[r2SCAN-L] NbTaN (P3̄m1): average DOS within approximately ±0.4 eV of the Fermi level = 0.452 states/eV per atom
[DFT-PBEsol] Ta5W4Pd (P4/mmm), neutral Ta vacancy (next to 4 Pd, 6 Ta and 4 W), 40-atom cell, from the pure elements: defect formation enthalpy ΔHf = 2.4 eV
[SevenNet-l3i5 (machine-learned potential)] Zn₄Ag₅Au₂ (C2/m), Ni dopant on a Zn site (next to 7 Ag, 2 Au and 3 Zn), 1 in 12: substitution energy = 0.6 eV
[DFT-r2SCAN] Ni₃La₃Ge₂ (Cmcm): cell volume per atom = 22 A^3/atom
[r2SCANh] AlCrLa₃S₇ (P6₃): calculated widest gap in the density of states around EF = 1.178 eV, calculated E_LUMO − E_HOMO = 0.434 eV, largest local magnetic moment (spin contribution) = 3.628 Bohr magnetons
[r2SCAN+D3(BJ)-ATM] LaSF (P4/nmm), Se substituting for S, 1 in 8: calculated widest gap in the density of states around EF = 1.820 eV, calculated E_LUMO − E_HOMO = 1.820 eV [experiment: undoped LaSF (tetragonal, PbFCl type, P4/nmm): optical gap = 3.0 eV (diffuse reflectance)]
[DFT-r2SCAN] TaRb₂Cl₆(111) (Fm3̄m), 11.5 Å film: surface energy = 0.1 J/m²
[DFT-HSE06] Al₂NP(110) (Pmc2₁), 12.0 Å film: calculated energy gap = 2.4 eV
[DFT-r2SCAN] SrGeN₂(001) (P2₁/c), 13.1 Å film: surface energy = 1.3 J/m²
[OFR2] Zr3Co (Cmcm): average DOS within approximately ±0.4 eV of the Fermi level = 1.202 states/eV per atom
[r2SCAN+D3(BJ)-ATM] VW₃S₇Te (P3m1), neutral Te antisite on the S site (site 2 of 7), 36-atom cell: average DOS within approximately ±0.4 eV of the Fermi level = 0.117 states/eV per atom, spin polarization P close to the Fermi level = -51.40 %, net spin magnetic moment per cell = 2.996 Bohr magnetons, largest local magnetic moment (spin contribution) = 0.902 Bohr magnetons
[DFT-HSE06] GdTlS2 (R-3m): calculated widest gap in the density of states around EF = 2.113 eV, calculated E_LUMO − E_HOMO = 2.113 eV, largest local magnetic moment (spin contribution) = 7.015 Bohr magnetons
[r2SCAN+D3(BJ)] VZrHfS₆ (P312): net magnetic moment μ = 0.1 Bohr magnetons per atom
[DFT-PBEsol] TiBaO₃(001) (P2₁/m), 6.3 Å film: calculated Eg (direct) = 3.781 eV [experiment: bulk TiBaO3 (tetragonal, P4mm): smallest direct gap = 3.05 eV (single crystal, 298 K, from k^2 extrapolation, optical absorption edge)]
[GAM] AlGa₂B₂As₅(112̄0) (R3m), 7.5 Å film: calculated energy gap = 1.0 eV
[DFT-PBEsol] Sr4HgPb2 (R-3m), (10-11) surface, 9.6 Å film: electron work function = 2.9 eV
[DFT (LDA)] Al₂Ti (I4₁/amd): average DOS within approximately ±0.4 eV of the Fermi level = 0.454 states/eV per atom
[DFT-HSE06] Nb3Al2C (P4132), F substituting for C, 1 in 4: calculated E_LUMO − E_HOMO = 0.000 eV
[DFT-r2SCAN] Ni₄RhTa (F4̄3m): ΔEf = -0.3 eV/atom
[evGW@r2SCAN] cubic ZrMgF₆, Hf dopant on a Zr site, 1 in 4: calculated widest gap in the density of states around EF = 12.62 eV, calculated E_LUMO − E_HOMO = 12.62 eV
[WC] Al4PAs3 (P3m1), Si substituting for As (site 2 of 3), 1 in 12 (remark: doubtful: the moment doesn't fit the electron count, so bands are partly filled on this k-mesh): net spin magnetic moment per cell = 0.505 Bohr magnetons, largest local magnetic moment (spin contribution) = 0.071 Bohr magnetons
[r2SCAN+rVV10] Sn2Ge2S3Se5 (Pm): cell volume per atom = 24 A^3/atom
[DFT-r2SCAN] InSbTe₄(100) (C2/m), 11.1 Å film: average DOS within approximately ±0.2 eV of the Fermi level = 0.562 states/eV per atom
[vdW-DF-cx] Ge3Bi2Te6 (P1): average DOS within approximately ±0.4 eV of the Fermi level = 0.268 states/eV per atom
[CAM-B3LYP] CdO (R3m): calculated widest gap in the density of states around EF = 3.957 eV, calculated E_LUMO − E_HOMO = 3.957 eV [experiment: CdO (Fm-3m): optical gap = 2.5 eV (direct)]
[DFT-r2SCAN] Ga6AlN7 (I-4m2): a-axis length = 3.169 Å, unit-cell parameter c = 31.33 Å
[DFT-r2SCAN] Sc₄C₂SbAs (Amm2): cell volume per atom = 17 A^3/atom
[DD-r2SCANH] CuK₄RbO₂Se (P4/mmm), Ba dopant on a Rb site, 1 in 4: largest local magnetic moment (spin contribution) = 0.096 Bohr magnetons
[vdW-DF-C09] La₂Sr₂O₅(001) (Cmce), 13.6 Å film: E_vac − E_VBM = 3.8 eV
[DFT-r2SCAN] Sn₂GeSi₂ (P1), Sb dopant on a Sn site (site 2 of 4), 1 in 12 (remark: doubtful): substitution energy = 0.6 eV
[AM05] Pd₂VTa (P4mm): net magnetic moment μ = 0.0 Bohr magnetons per atom
[DFT-r2SCAN] Ni₂Rh₇ (P3̄1m): cell volume per atom = 13 A^3/atom